Simulation summary

Within r²SCAN, Ge on Al's site in InAlP2 [P-4m2] (remark: this charge state isn't settled) is found to have a distance from the Ge atom to its nearest neighbour, P (charge 0) of 2.44 Å, a displacement of the Ge atom from the lattice site (charge 0) of 0.07 Å, a distance from the Ge atom to its nearest neighbour, P (charge -1) of 2.51 Å and a displacement of the Ge atom from the lattice site (charge -1) of 0.20 Å.